DFT results

K3(S2O7)(HSO4) (space group P21/c)
functional: r2SCAN
per-atom electron population of the occupied O(2p) states: 4.9
occupied O 2p band centre relative to the VBM: -2.81 eV

YHf2Sn (space group Cmcm)
functional: r2SCAN
per-atom electron population of the occupied Y(4d) states: 1.9
EF-referenced center of mass of the occupied Y 4d partial DOS: -1.78 eV
per-atom electron population of the occupied Hf(5d) states: 3.0
EF-referenced center of mass of the occupied Hf 5d partial DOS: -1.61 eV
per-atom electron population of the occupied Sn(5s) states: 1.3
EF-referenced center of mass of the occupied Sn 5s partial DOS: -7.62 eV

C10H12N2O3 (space group P21)
functional: r2SCAN+rVV10
per-atom electron population of the occupied N(2p) states: 3.9
occupied N 2p band centre relative to the VBM: -5.40 eV

Ba4Se3 (space group R-3m)
functional: r2SCAN+rVV10
per-atom electron population of the occupied Ba(5p) states: 6.0
EF-referenced center of mass of the occupied Ba 5p partial DOS: -14.64 eV
per-atom electron population of the occupied Se(4p) states: 5.5
EF-referenced center of mass of the occupied Se 4p partial DOS: -3.52 eV